Simulation summary

Calculations on trigonal BaHfSb$_{2}$O$_{8}$ (P$\bar{3}$m1) with CHGNet 0.3.0 (machine-learned potential) yield a C$_{44}$ of 4.30 GPa, a Hill-averaged Poisson ratio of 0.435, a longitudinal sound speed in the polycrystalline material of 3.357 km/s, a transverse acoustic velocity v$_{T}$ in polycrystalline form of 1.139 km/s and a Debye temperature from elastic constants of 145.5 K.
With PET-OMat-S (machine-learned potential), we obtain for tetragonal MnFeCoNi$_{9}$ (P4mm) a C$_{44}$ of 131.2 GPa, a Hill-averaged Poisson ratio of 0.275, a longitudinal sound speed in the polycrystalline material of 5.839 km/s, a transverse acoustic velocity v$_{T}$ in polycrystalline form of 3.253 km/s and a Debye temperature from elastic constants of 484.3 K.
With SevenNet-l3i5 (machine-learned potential), we obtain for tetragonal Fe$_{4}$Pd$_{3}$Ni (I4/mmm) a C$_{44}$ of 44.06 GPa and a Hill-averaged Poisson ratio of 0.394.
Calculations on tetragonal LiBaOH (P4/nmm) with MACE-MPA-0 (machine-learned potential) yield a C$_{44}$ of 19.37 GPa, a Hill-averaged Poisson ratio of 0.282, a longitudinal sound speed in the polycrystalline material of 4.396 km/s, a transverse acoustic velocity v$_{T}$ in polycrystalline form of 2.423 km/s and a Debye temperature from elastic constants of 326.4 K.
Calculations on trigonal BaErP$_{2}$O$_{8}$ (P$\bar{3}$m1) with MACE-MPA-0 (machine-learned potential) yield a C$_{44}$ of 25.64 GPa, a Hill-averaged Poisson ratio of 0.334, a longitudinal sound speed in the polycrystalline material of 4.776 km/s, a transverse acoustic velocity v$_{T}$ in polycrystalline form of 2.384 km/s and a Debye temperature from elastic constants of 311.5 K.
With PET-OMat-S (machine-learned potential), we obtain for trigonal Pb$_{4}$Cd$_{2}$Se$_{5}$Te (P$\bar{3}$m1) a C$_{44}$ of 24.64 GPa, a Hill-averaged Poisson ratio of 0.318, a longitudinal sound speed in the polycrystalline material of 3.106 km/s, a transverse acoustic velocity v$_{T}$ in polycrystalline form of 1.603 km/s and a Debye temperature from elastic constants of 174.5 K.
Calculations on rhombohedral KB$_{2}$BiO$_{6}$ (R$\bar{3}$) with SevenNet-0 (machine-learned potential) yield a C$_{44}$ of 14.97 GPa, a Hill-averaged Poisson ratio of 0.254, a longitudinal sound speed in the polycrystalline material of 4.007 km/s, a transverse acoustic velocity v$_{T}$ in polycrystalline form of 2.302 km/s and a Debye temperature from elastic constants of 314.7 K.
With SevenNet-0 (machine-learned potential), we obtain for tetragonal La$_{2}$Co$_{4}$GeSb$_{3}$ (P$\bar{4}$m2) a C$_{44}$ of 31.78 GPa, a Hill-averaged Poisson ratio of 0.382, a longitudinal sound speed in the polycrystalline material of 4.295 km/s, a transverse acoustic velocity v$_{T}$ in polycrystalline form of 1.879 km/s and a Debye temperature from elastic constants of 235.5 K.